Computed values

## SnS-type monolayer of PbSnTe2 (Sn and Te above, Pb and Te below), concerted switching of the whole cell at fixed lattice vectors, s the path length through all atomic coordinates
r²SCAN+rVV10 results
remark: not checked against measurements
E(s = 0.05 Å) − E(s = 0): 0.7 meV per 4-atom cell
E(s = 0.1 Å) − E(s = 0): 2.1 meV per 4-atom cell
E(s = 0.16 Å) − E(s = 0): 3.0 meV per 4-atom cell
E(s = 0.23 Å) − E(s = 0): 3.2 meV per 4-atom cell
E(s = 0.27 Å) − E(s = 0): 3.1 meV per 4-atom cell
E(s = 0.31 Å) − E(s = 0): 2.8 meV per 4-atom cell